Calculations on a pair made of strontium replacing hafnium and titanium replacing hafnium in monoclinic HfO2 (charge -1, spin 1/2, about C1 symmetry, nucleus: Hf with 7 O at 1.98 to 2.31 Å, 2.2 Å from the atom with the most spin) with DD-PBE0 on HSE06 geometries (remark: this charge is never the stable one; the isotropic part lacks core polarization) yield a ¹⁷⁷Hf isotropic hyperfine parameter a_iso of -19.1 MHz and a ¹⁷⁷Hf anisotropic hyperfine parameter b (A∥ = a + 2b) of 0.64 MHz.